Simulation summary

bare Ru(0001), C atom (bonded to 2 H, O and C; one of 4 alike) of intact adsorbed Si(OEt)4, coverage 0.99 per nm²
functional: r2SCAN ΔSCF on r2SCAN+rVV10 geometries
remark: its lab check passed, but had no case like this; the hole is probably overscreened in this small cell
C 1s core-level binding energy relative to E<sub>F</sub> (calibrated against one experimental peak): 286.87 eV

p(2×2) asymmetric-dimer reconstruction of clean Si(100), C atom (bonded to 3 H and N; one of 8 alike) of intact adsorbed Zr(NMe2)4, adsorption density 0.85 nm⁻²
functional: HSE06 ΔSCF on r2SCAN+rVV10 geometries
remark: its lab check passed, but had no case like this
BE(C 1s) relative to E<sub>vac</sub> of the surface prior to adsorption (single-line experimental calibration): 290.94 eV

bare MgO (100) substrate, C atom (bonded to 3 H and N; one of 2 alike) of intact adsorbed HNMe2, adsorption density 0.71 nm⁻²
functional: r2SCAN ΔSCF on r2SCAN+rVV10 geometries
BE(C 1s) relative to E<sub>vac</sub> of the surface prior to adsorption (single-line experimental calibration): 290.91 eV

OH-terminated α-cristobalite SiO<sub>2</sub>(101) bearing 4.9 single Si–OH groups per square nanometer, C atom (in C2H6Ga; bonded to 3 H and Ga; one of 2 alike) of the adsorbed product of the step O-H* + GaMe3 → O-GaMe2* + CH4, adsorption density 0.61 nm⁻²
functional: r2SCAN ΔSCF on r2SCAN+rVV10 geometries
remark: its lab check passed, but had no case like this; the product may have lower forms
BE(C 1s) relative to E<sub>vac</sub> of the surface prior to adsorption (single-line experimental calibration): 289.25 eV

Ge(100)-(2×1) with every dimer capped by one OH and one H, the OH groups aligned on one side of the row, C atom (in C9H24HfN3; bonded to 3 H and C; one of 3 alike) of the adsorbed product of the step O-H* + Hf(NEtMe)4 → O-Hf(NEtMe)3* + HNEtMe, adsorption density 0.78 nm⁻²
functional: HSE06 ΔSCF on r2SCAN+rVV10 geometries
remark: its lab check passed, but had no case like this; the product may have lower forms
BE(C 1s) relative to E<sub>vac</sub> of the surface prior to adsorption (single-line experimental calibration): 289.66 eV

bare TiN (100) substrate, C atom (bonded to H and 2 C; one of 5 alike) of intact adsorbed PhSH, adsorption density 0.86 nm⁻²
functional: RPBE ΔSCF on r2SCAN+rVV10 geometries
remark: its lab check passed, but had no case like this
C 1s core-level binding energy relative to E<sub>F</sub> (calibrated against one experimental peak): 284.94 eV

amorphous Si3N4 with 4.3 NH2 and 4.3 NH per nm², C atom (in C4F5; bonded to 2 C and F; C-C 1.35 to 1.43 Å, C-F 1.36 Å) of reacted hexafluorobutadiene (split into C4F5 (on N) and F (on Si)), coverage 0.86 per nm²
functional: r2SCAN ΔSCF on r2SCAN+rVV10 geometries
remark: its lab check passed, but had no case like this; one small patch, and a learned potential made the glass; the surface is metastable, as it has a lower form; other products may be lower
BE(C 1s) relative to E<sub>vac</sub> of the surface prior to adsorption (single-line experimental calibration): 290.53 eV

hydroxylated m-HfO<sub>2</sub>(-111) slab with 2.3 singly coordinated and 2.3 bridge-bonded OH groups per nm² of surface, C atom (bonded to 3 H and O) of intact adsorbed MeOH, adsorption density 0.76 nm⁻²
functional: r2SCAN ΔSCF on r2SCAN+rVV10 geometries
remark: its lab check passed, but had no case like this
BE(C 1s) relative to E<sub>vac</sub> of the surface prior to adsorption (single-line experimental calibration): 291.58 eV

bare Si0.5Ge0.5(100), with buckled dimers (p(2×2)), C atom (in C2H5; bonded to 2 H and C, and to Si of the surface) of reacted AlEt3 (split into C4H10Al (on Ge) and C2H5 (on Si)), coverage 0.82 per nm²
functional: PBEsol ΔSCF on r2SCAN+rVV10 geometries
remark: its lab check passed, but had no case like this; one random arrangement of the alloy; other products may be lower
BE(C 1s) relative to E<sub>vac</sub> of the surface prior to adsorption (single-line experimental calibration): 288.85 eV

adsorbate-free Mo(110), C atom (in C2H5; bonded to 3 H and C, and to Mo of the surface) of reacted EtI (split into C2H5 (on Mo) and I (on Mo)), adsorption density 0.89 nm⁻²
functional: RPBE ΔSCF on r2SCAN+rVV10 geometries
remark: its lab check passed, but had no case like this; other products may be lower
C 1s core-level binding energy relative to E<sub>F</sub> (calibrated against one experimental peak): 285.20 eV

bare C54-phase TiSi<sub>2</sub>(001), C atom (bonded to H, C and N) of intact adsorbed pyrrole, adsorption density 0.64 nm⁻²
functional: PBEsol ΔSCF on r2SCAN+rVV10 geometries
remark: its lab check passed, but had no case like this; the thin slab distorts; the surface is metastable, as it has a lower form
C 1s core-level binding energy relative to E<sub>F</sub> (calibrated against one experimental peak): 285.23 eV

gaseous 2-butyne, C atom (bonded to 2 C; one of 2 alike), isolated molecule
functional: HSE06 ΔSCF on r2SCAN+rVV10 geometries
C 1s core ionization energy (vacuum-level reference, calibrated using one measured peak): 290.18 eV
E<sub>B</sub>(C 1s) − E<sub>B</sub>(C 1s of C bonded to 4 H in gas-phase CH<sub>4</sub>): -0.66 eV

clean α-Al<sub>2</sub>O<sub>3</sub>(0001) surface, C atom (in C8H24N4Ta; bonded to 3 H and N; one of 8 alike) of reacted Ta(NMe2)5 (split into C8H24N4Ta (on Al and O) and C2H6N (on Al)), adsorption density 0.73 nm⁻²
functional: PBEsol ΔSCF on r2SCAN+rVV10 geometries
remark: its lab check passed, but had no case like this; other products may be lower
BE(C 1s) relative to E<sub>vac</sub> of the surface prior to adsorption (single-line experimental calibration): 290.87 eV

adsorbate-free W(110), C atom (in C6H18HfN3; bonded to 3 H and N; one of 6 alike) of the adsorbed product of the step Hf(NMe2)4 → Hf(NMe2)3* + NMe2*, adsorption density 0.88 nm⁻²
functional: RPBE ΔSCF on r2SCAN+rVV10 geometries
remark: its lab check passed, but had no case like this; the product may have lower forms
C 1s core-level binding energy relative to E<sub>F</sub> (calibrated against one experimental peak): 285.46 eV

bare CoSi2(111), ending in a Si-Co-Si trilayer, C atom (bonded to 3 H and N; C-N 1.45 Å; one of 2 alike) of intact adsorbed Ta(NMe2)5, coverage 0.91 per nm²
functional: PBEsol ΔSCF on r2SCAN+rVV10 geometries
remark: its lab check passed, but had no case like this; at best metastable, as a reacted form is lower; the hole is probably overscreened in this small cell; a charge-transfer final state, so the main line may lie higher
C 1s core-level binding energy relative to E<sub>F</sub> (calibrated against one experimental peak): 286.77 eV

bare InP (110) substrate, C atom (in C2H6Ga; bonded to 3 H and Ga; one of 2 alike) of reacted GaMe3 (split into C2H6Ga (on P) and CH3 (on In)), adsorption density 0.68 nm⁻²
functional: HSE06 ΔSCF on r2SCAN+rVV10 geometries
remark: its lab check passed, but had no case like this; other products may be lower
BE(C 1s) relative to E<sub>vac</sub> of the surface prior to adsorption (single-line experimental calibration): 288.86 eV

adsorbate-free Cu(111), C atom (bonded to 3 H and C; one of 4 alike) of intact adsorbed SiH3(NiPr2), adsorption density 1.14 nm⁻²
functional: RPBE ΔSCF on r2SCAN+rVV10 geometries
remark: its lab check passed, but had no case like this; at best metastable, as a reacted form is lower; the hole is probably overscreened in this small cell
C 1s core-level binding energy relative to E<sub>F</sub> (calibrated against one experimental peak): 284.61 eV

InGaZnO<sub>4</sub> (amorphous, bare surface), C atom (bonded to 3 H and C; one of 3 alike) of intact adsorbed dicobalt hexacarbonyl tert-butylacetylene, adsorption density 0.86 nm⁻²
functional: HSE06 ΔSCF on r2SCAN+rVV10 geometries
remark: its lab check passed, but had no case like this; one small patch, and a learned potential made the glass
BE(C 1s) relative to E<sub>vac</sub> of the surface prior to adsorption (single-line experimental calibration): 290.29 eV

clean, distorted cubic TaN(100) surface, C atom (in C3H9Si; bonded to 3 H and Si; C-Si 1.89 Å; one of 2 alike) of reacted SiMe3Cl (split into C3H9Si (on Ta) and Cl (on Ta)), adsorption density 0.65 nm⁻²
functional: r2SCAN ΔSCF on r2SCAN+rVV10 geometries
remark: its lab check passed, but had no case like this; the thin slab distorts; the surface is metastable, as it has a lower form; the slab is probably too thin, so it may be 0.4 eV off; other products may be lower
C 1s core-level binding energy relative to E<sub>F</sub> (calibrated against one experimental peak): 284.15 eV

bare RuAl(110), C atom (bonded to 3 H and C; one of 4 alike) of intact adsorbed SiH3(NiPr2), coverage 1.00 per nm²
functional: r2SCAN ΔSCF on r2SCAN+rVV10 geometries
remark: its lab check passed, but had no case like this; at best metastable, as a reacted form is lower; the hole is probably overscreened in this small cell
C 1s core-level binding energy relative to E<sub>F</sub> (calibrated against one experimental peak): 284.86 eV

adsorbate-free Ir(111), C atom (bonded to 2 H and 2 C; one of 2 alike) of intact adsorbed Ru(EtCp)2, adsorption density 0.98 nm⁻²
functional: PBEsol ΔSCF on r2SCAN+rVV10 geometries
remark: its lab check passed, but had no case like this; partly dissociated, with a bond stretched by over 18%; at best metastable, as a reacted form is lower; the hole is probably overscreened in this small cell; a charge-transfer final state, so the main line may lie higher
C 1s core-level binding energy relative to E<sub>F</sub> (calibrated against one experimental peak): 285.70 eV

(111) facet of In<sub>2</sub>O<sub>3</sub> in the bixbyite structure, hydroxylated to 3.4 bridging OH per nm², C atom (in C6H18HfN3; bonded to 3 H and N; one of 6 alike) of the adsorbed product of the step O-H* + Hf(NMe2)4 → O-Hf(NMe2)3* + HNMe2, adsorption density 0.56 nm⁻²
functional: PBEsol ΔSCF on r2SCAN+rVV10 geometries
remark: its lab check passed, but had no case like this; the product may have lower forms
BE(C 1s) relative to E<sub>vac</sub> of the surface prior to adsorption (single-line experimental calibration): 289.58 eV